Calculations on Ir2 Ni1 Pt1 [#47] with r2SCAN yield a formation energy per atom of 0.1 eV atom⁻¹.